* Tl(0001)/Li-terminated LiAlO2(101): r2SCAN+rVV10 film–substrate separation 1.98 angstrom
* ZnSb2O6(101)/Sr2Si(100) stack: r2SCAN+rVV10 work of separation W_sep 2.88 J m⁻², minimum distance across the interface d_min 2.37 angstrom, interface dipole Δ 3.65 eV